Simulation summary

According to r²SCAN, orthorhombic CrSi2O5 (Pnma) has a shear modulus G of 19 GPa and a Young's modulus E of 38 GPa. According to r2SCAN+U, orthorhombic Ba3CdCo2O6 (Pnma) has a shear modulus G of 32 GPa and a Young's modulus E of 87 GPa. At the PBEsol level, trigonal Hf2Ti3NbC2N4 (P-3m1) shows a shear modulus G of 189 GPa and a Young's modulus E of 463 GPa. At the r²SCAN level, rhombohedral Cs6ZnTl6Ge6 (R-3) shows a shear modulus G of 4 GPa and a Young's modulus E of 11 GPa. At the r2SCAN+U level, tetragonal Ti3SnO8 (P-4m2) shows a shear modulus G of 57 GPa and a Young's modulus E of 156 GPa. According to r²SCAN, orthorhombic InWO4 (Pnma) has a shear modulus G of 22 GPa and a Young's modulus E of 49 GPa. According to r²SCAN, Li2Pt3Ga (P-3m1) has a shear modulus G of 73.1 GPa and a Young's modulus E of 189 GPa. At the r²SCAN level, cubic BaPt3O4 (Pm-3n) shows a shear modulus G of 74 GPa and a Young's modulus E of 196 GPa. At the r²SCAN level, Rb2TlInSe4 (I-42m) shows a shear modulus G of 13 GPa and a Young's modulus E of 32 GPa. According to r²SCAN, tetragonal CuBe2AlSe4 (I-4) has a shear modulus G of 43 GPa and a Young's modulus E of 108 GPa. According to PBEsol, cubic Mg3Ag (Pm-3m) has a shear modulus G of 16 GPa and a Young's modulus E of 44 GPa. According to r²SCAN, cubic Li2ZnGa (P-43m) has a shear modulus G of 31 GPa and a Young's modulus E of 77 GPa. According to r²SCAN, orthorhombic SrSnO3 (Pnma) has a shear modulus G of 86 GPa and a Young's modulus E of 218 GPa. According to r2SCAN+rVV10, Hg4Ga2Te6IBr (Cm) has a shear modulus G of 11 GPa and a Young's modulus E of 28 GPa. At the r2SCAN+U level, orthorhombic Cu2Ta4O11 (C2221) shows a shear modulus G of 39 GPa and a Young's modulus E of 108 GPa. At the r2SCAN+rVV10 level, rhombohedral BiSnTe3 (R-3) shows a shear modulus G of 13 GPa and a Young's modulus E of 34 GPa. According to r²SCAN, AuCu3-type YIn3 has a shear modulus G of 28 GPa and a Young's modulus E of 72 GPa. According to r²SCAN, Li5CuBi2 (P-4m2) has a shear modulus G of 25 GPa and a Young's modulus E of 60 GPa. At the r²SCAN level, orthorhombic GdYAl2O6 (Pmn21) shows a shear modulus G of 124 GPa and a Young's modulus E of 309 GPa. At the r²SCAN level, trigonal BaAgCuGeTe4 (P31) shows a shear modulus G of 17 GPa and a Young's modulus E of 43 GPa. According to r2SCAN+U+rVV10, triclinic Cu(BF4)F (P-1) has a shear modulus G of 10 GPa and a Young's modulus E of 27 GPa. At the r2SCAN+rVV10 level, orthorhombic InGe2As (Pmm2) shows a shear modulus G of 38 GPa and a Young's modulus E of 95 GPa. At the r²SCAN level, SrLu3AlSiO9 (P21/c) shows a shear modulus G of 72 GPa and a Young's modulus E of 184 GPa. At the r2SCAN+rVV10 level, Hf4GeN3 (P63/mmc) shows a shear modulus G of 120 GPa and a Young's modulus E of 306 GPa. According to r²SCAN, cubic Pb2Pd3O9 (I23) has a shear modulus G of 42 GPa and a Young's modulus E of 103 GPa. According to r²SCAN, tetragonal TaWSi4 (P4/mmm) has a shear modulus G of 186 GPa and a Young's modulus E of 432 GPa. According to r²SCAN, monoclinic Sr2EuNb4O8Te (P21/m) has a shear modulus G of 57 GPa and a Young's modulus E of 147 GPa. At the r2SCAN+rVV10 level, trigonal Tl2SrPbSi2Te6 (P-31c) shows a shear modulus G of 10 GPa and a Young's modulus E of 27 GPa. According to r2SCAN+rVV10, trigonal ScSnSe3 (P-31m) has a shear modulus G of 13 GPa and a Young's modulus E of 33 GPa. According to r2SCAN+rVV10, tetragonal ordered Ga2Sn0.5Ge0.5Te (I-42m) has a shear modulus G of 31 GPa and a Young's modulus E of 77 GPa. At the r2SCAN+rVV10 level, orthorhombic Rb2AgAu2 (Immm) shows a shear modulus G of 17 GPa and a Young's modulus E of 43 GPa. At the r2SCAN+rVV10 level, Mo2SiSe2S4 (P-3m1) shows a shear modulus G of 36 GPa and a Young's modulus E of 87 GPa.